NbPtB in Cmcm, Ga_B, sublattice concentration 1/10 by r2SCAN+D3(BJ) → density of states within about 0.4 eV of the Fermi level 0.389 states/eV per atom
ZrSnS2Se2 in C2/m, Sb substituting for Sn, 1 in 6 by r2SCAN+D3(BJ) → substitution energy 0.5 eV
La6YSe8 in I4/mmm, neutral Y_La, supercell size: 30 atoms by r²SCAN → density of states within about 0.4 eV of the Fermi level 0.495 states/eV per atom
delta-Pd2Al3, Sn_Pd, sublattice concentration 1/18 by mBEEF → density of states within about 0.4 eV of the Fermi level 0.213 states/eV per atom
Hf5Mn4Ru in P4/mmm by r²SCAN → formation energy -0.2 eV/atom
Li2AcBS4 in I-42m, (100) surface, film thickness 12.6 Å by r²SCAN → electron affinity 3.8 eV
CoIn8 in P31m, Pb substituting for In (next to 9 In), 1 in 24 by r2SCAN+rVV10+SOC → density of states within about 0.4 eV of the Fermi level 0.438 states/eV per atom
ScPt2Ag in I4/mmm, neutral Vac_Sc, supercell size: 32 atoms by HSE06 → density of states within about 0.4 eV of the Fermi level 0.279 states/eV per atom
B3PAsSb in Cm, neutral Sb vacancy, 36-atom cell by HSE06 → computed widest gap near the Fermi level 0.262 eV, computed gap between filled and empty levels 0.262 eV, net spin moment of the cell 1 μB, largest spin moment on one atom 0.295 μB
Ca3S5O in Imm2 by r²SCAN (remark: doubtful: the cell and its end members may not have kept one structure) → energy of mixing from CaO2 and CaS2 in the Immm structure -7.325 meV/atom
wurtzite-stannite MgCu2SiSe4, Sb_Se (site 1 of 3), sublattice concentration 1/16 by r²SCAN → substitution energy 2.0 eV
Zr2AgZn6 in P6/mmm by optB88-vdW → density of states within about 0.4 eV of the Fermi level 0.538 states/eV per atom
CsO in Cmce by PBEsol → computed widest gap near the Fermi level 1.919 eV, computed gap between filled and empty levels 1.919 eV
Ta2Ru in I4/mmm, (001) surface, film thickness 4.8 Å by PBEsol → surface energy 3.6 J/m2
IrAsTe in P213 by AM05 → median energy of the optical transitions 3.410 eV
La2InGe in Amm2, (010) surface, film thickness 6.9 Å by HSEsol (remark: doubtful: it includes the strain energy of another functional's geometry) → surface energy 1.2 J/m2